K2Pt2Sn (space group #15)
functional: r2SCAN+rVV10
G-modulus: 20 GPa
Young modulus: 53 GPa